DFT results

Formula & Case & Functional & Remark & Result \\
\hline
amorphous In-Zn oxide (In:Zn = 2:1) & In atom (bonded to 6 O at 2.10 to 2.54 Å), defect-free, quenched sample 5 & r2SCAN with semicore states & such values missed their lab check, which had only other elements; a learned potential made the glass & C_Q (e²qQ/h) of ¹¹⁵In 174 MHz \\
amorphous In-Ga-Zn-O (In:Ga:Zn = 2:1:2) & In atom (bonded to 6 O at 2.06 to 2.27 Å), pristine, quenched model 5 & r2SCAN with semicore states & such values missed their lab check, which had only other elements; a learned potential made the glass & C_Q (e²qQ/h) of ¹¹⁵In 216 MHz \\
amorphous In-Ga-Zn oxide (In:Ga:Zn = 1:4:1) & In atom (bonded to 6 O at 2.04 to 2.35 Å), defect-free, quenched sample 6 & r2SCAN with semicore states & such values missed their lab check, which had only other elements; a learned potential made the glass; the sign means little, as η is near 1 & C_Q (e²qQ/h) of ¹¹⁵In -188 MHz \\
InGaZnO$_4$ in the amorphous phase & In atom (with a share of the trapped electrons; neighbours O at 2.10, 2.21, 2.34 and 2.41 Å; nearest metal In at 2.98 Å; 2.09 Å from the defect) at an O vacancy with one H 4.1 Å away (charge -1; as H on metal; the missing O was bonded to 2 Ga and 1 Zn; the metals nearest to the vacant site are In at 2.0 Å, In at 2.1 Å, In at 2.4 Å, Ga at 2.8 Å and Ga at 3.5 Å) & LAK on r2SCAN geometries & such values missed their lab check, which had only other elements; a learned potential made the glass; it may ionize in a larger cell; metals trap two of the electrons, and in HSE06 such forms are almost never as stable as charge +1; the sign means little, as η is near 1 & C_Q (e²qQ/h) of ¹¹⁵In 396 MHz; asymmetry parameter of the nuclear quadrupole interaction 0.98 \\
amorphous In-Ga-Zn oxide (In:Ga:Zn = 3:2:1) & In atom (bonded to 6 O; 2.60 Å from the defect) at interstitial H (charge +1; as a hydroxyl; nearest metals In at 2.4 Å, In at 2.6 Å, Ga at 3.0 Å, In at 3.1 Å and In at 3.3 Å) & LAK on r2SCAN geometries & such values missed their lab check, which had only other elements; a learned potential made the glass & C_Q (e²qQ/h) of ¹¹⁵In -169 MHz \\
amorphous oxide of In and Ga in the atomic ratio 1:2 & In atom (bonded to 6 O; 3.66 Å from the defect) at interstitial H (charge -1; as H on metal; nearest metals Ga at 1.7 Å, In at 2.1 Å, Ga at 2.5 Å, Ga at 3.1 Å and Ga at 3.4 Å) & r2SCAN & such values missed their lab check, which had only other elements; a learned potential made the glass; usually not the lowest form at this charge & C_Q (e²qQ/h) of ¹¹⁵In -167 MHz; asymmetry parameter of the nuclear quadrupole interaction 0.41 \\
amorphous In-Ga-Zn-O (In:Ga:Zn = 10:1:1) & In atom (bonded to 5 O; 3.65 Å from the defect) at interstitial H (charge +1; as a hydroxyl; nearest metals In at 2.8 Å, Zn at 2.8 Å, In at 2.9 Å, Ga at 3.4 Å and In at 3.7 Å) & HSE06 on r2SCAN geometries & such values missed their lab check, which had only other elements; a learned potential made the glass; includes a lasting rearrangement of the glass & C_Q (e²qQ/h) of ¹¹⁵In -164 MHz \\
amorphous In-Ga oxide (In:Ga = 1:1) & In atom (bonded to 6 O; 2.78 Å from the defect) at interstitial H (charge -1; as a hydroxyl; nearest metals In at 2.4 Å, Ga at 2.6 Å, In at 2.8 Å, Ga at 3.1 Å and Ga at 3.3 Å) & r2SCAN & such values missed their lab check, which had only other elements; a learned potential made the glass; metals trap two of the electrons, and in HSE06 such forms are almost never as stable as charge +1 & C_Q (e²qQ/h) of ¹¹⁵In -215 MHz; asymmetry parameter of the nuclear quadrupole interaction 0.55 \\
amorphous oxide of In and Ga in the atomic ratio 3:1 & In atom (bonded to 6 O at 2.10 to 2.44 Å), pristine, quenched model 8 & r2SCAN with semicore states & such values missed their lab check, which had only other elements; a learned potential made the glass & C_Q (e²qQ/h) of ¹¹⁵In 306 MHz \\
amorphous In2O3 & In atom (bonded to 4 O; 2.69 Å from the defect) at interstitial H (charge -1; as a hydroxyl; nearest metals In at 2.7 Å, In at 2.8 Å, In at 2.9 Å, In at 3.2 Å and In at 3.7 Å) & LAK on r2SCAN geometries & such values missed their lab check, which had only other elements; a learned potential made the glass; metals trap two of the electrons, and in HSE06 such forms are almost never as stable as charge +1 & C_Q (e²qQ/h) of ¹¹⁵In 164 MHz \\
amorphous In-Ga-Zn oxide (In:Ga:Zn = 2:1:3) & In atom (with a share of the trapped electrons; neighbours O at 2.13, 2.19, 2.23 and 2.29 Å; nearest metal In at 3.00 Å; 3.57 Å from the defect) at interstitial H (charge -1; as a hydroxyl; nearest metals Zn at 2.3 Å, Zn at 2.4 Å, Ga at 2.7 Å, Zn at 2.9 Å and Ga at 3.0 Å) & LAK on r2SCAN geometries & such values missed their lab check, which had only other elements; a learned potential made the glass; it may ionize in a larger cell; metals trap two of the electrons, and in HSE06 such forms are almost never as stable as charge +1; the sign means little, as η is near 1 & C_Q (e²qQ/h) of ¹¹⁵In -183 MHz; asymmetry parameter of the nuclear quadrupole interaction 0.82 \\
amorphous oxide of In and Zn in the atomic ratio 1:2 & In atom (bonded to 6 O; 3.50 Å from the defect) at an O vacancy holding two H (charge 0; as two H on metals; the missing O was bonded to 1 In and 3 Zn; nearest metals Zn at 1.8 Å, In at 1.8 Å, Zn at 2.2 Å, Zn at 2.7 Å and In at 3.2 Å) & LAK on r2SCAN geometries & such values missed their lab check, which had only other elements; a learned potential made the glass; the sign means little, as η is near 1 & C_Q (e²qQ/h) of ¹¹⁵In -105 MHz \\
amorphous In-Ga-Zn-O (In:Ga:Zn = 2:3:1) & In atom (bonded to 5 O; 2.18 Å from the defect) at an O vacancy (charge +2; the missing O was bonded to 1 In and 2 Ga; nearest metals Ga at 2.2 Å, In at 2.2 Å, Ga at 2.8 Å, Zn at 3.0 Å and In at 3.1 Å) & LAK on r2SCAN geometries & such values missed their lab check, which had only other elements; a learned potential made the glass & C_Q (e²qQ/h) of ¹¹⁵In 325 MHz \\
amorphous oxide of In and Ga in the atomic ratio 2:1 & In atom (bonded to 5 O; to 6 O without the defect; 2.18 Å from the defect) at an O vacancy with one H 2.8 Å away (charge -1; as H on metal; the missing O was bonded to 2 In and 2 Ga; the metals nearest to the vacant site are In at 1.8 Å, Ga at 1.9 Å, In at 2.2 Å, Ga at 2.5 Å and Ga at 3.6 Å) & LAK on r2SCAN geometries & such values missed their lab check, which had only other elements; a learned potential made the glass; metals trap two of the electrons, and in HSE06 such forms are almost never as stable as charge +1; includes a lasting rearrangement of the glass; the sign means little, as η is near 1 & C_Q (e²qQ/h) of ¹¹⁵In -178 MHz \\
amorphous In-Ga-Zn-O (In:Ga:Zn = 3:1:1) & In atom (bonded to 6 O; 3.60 Å from the defect) at interstitial H (charge -1; as a hydroxyl; nearest metals Ga at 2.5 Å, In at 2.7 Å, Ga at 2.7 Å, In at 2.9 Å and Ga at 3.1 Å) & HSE06 on r2SCAN geometries & such values missed their lab check, which had only other elements; a learned potential made the glass; it may ionize in a larger cell; metals trap two of the electrons, and in HSE06 such forms are almost never as stable as charge +1; includes a lasting rearrangement of the glass & C_Q (e²qQ/h) of ¹¹⁵In -201 MHz \\
amorphous In-Ga-Zn oxide (In:Ga:Zn = 2:1:1) & In atom (bonded to 6 O; 3.56 Å from the defect) at two interstitial H from a split H2 (charge 0; as one H on metal and a hydroxyl; the metals nearest to either H are In at 1.7 Å, Zn at 2.5 Å, Ga at 2.6 Å, In at 2.6 Å and Ga at 3.0 Å) & HSE06 on r2SCAN geometries & such values missed their lab check, which had only other elements; a learned potential made the glass; the structure isn't a minimum in HSE06 & C_Q (e²qQ/h) of ¹¹⁵In 342 MHz \\
amorphous In-Ga-Zn-O (In:Ga:Zn = 4:1:1) & In atom (bonded to 6 O; 2.83 Å from the defect) at interstitial H (charge -1; as a hydroxyl; nearest metals Zn at 2.4 Å, In at 2.5 Å, Zn at 2.7 Å, In at 2.8 Å and In at 3.0 Å) & LAK on r2SCAN geometries & such values missed their lab check, which had only other elements; a learned potential made the glass; it may ionize in a larger cell; metals trap two of the electrons, and in HSE06 such forms are almost never as stable as charge +1 & C_Q (e²qQ/h) of ¹¹⁵In 190 MHz \\
amorphous In-Ga-Zn-O (In:Ga:Zn = 5:1:6) & In atom (bonded to 5 O; 3.93 Å from the defect) at interstitial H (charge -1; as H on metal; nearest metals Zn at 1.7 Å, In at 1.9 Å, Zn at 2.2 Å, Zn at 3.3 Å and Zn at 3.3 Å) & r2SCAN & such values missed their lab check, which had only other elements; a learned potential made the glass; usually not the lowest form at this charge & C_Q (e²qQ/h) of ¹¹⁵In 200 MHz; asymmetry parameter of the nuclear quadrupole interaction 0.46 \\
amorphous oxide of In and Zn in the atomic ratio 5:1 & In atom (bonded to 5 O; to 6 O without the defect; 2.64 Å from the defect) at an O vacancy (charge +2; the missing O was bonded to 3 In; nearest metals In at 2.5 Å, In at 2.6 Å, In at 2.6 Å, In at 3.4 Å and In at 3.4 Å) & HSE06 on r2SCAN geometries & such values missed their lab check, which had only other elements; a learned potential made the glass & C_Q (e²qQ/h) of ¹¹⁵In -261 MHz \\
amorphous oxide of In and Zn in the atomic ratio 1:3 & In atom (bonded to 5 O and 1 H; to 6 O without the defect; 2.07 Å from the defect) at an O vacancy holding one H (charge -1; as H on metal; the missing O was bonded to 2 In and 2 Zn; nearest metals Zn at 1.9 Å, In at 1.9 Å, Zn at 2.1 Å, In at 2.4 Å and Zn at 2.7 Å) & HSE06 on r2SCAN geometries & such values missed their lab check, which had only other elements; a learned potential made the glass; it may ionize in a larger cell; metals trap two of the electrons, and in HSE06 such forms are almost never as stable as charge +1 & C_Q (e²qQ/h) of ¹¹⁵In 157 MHz \\